DFT results

BEEF-vdW run on Rb2CdZnP2 (#187) finished: lowest Γ-point phonon frequency excluding acoustic modes (imaginary reported as negative) = 38.94 1/cm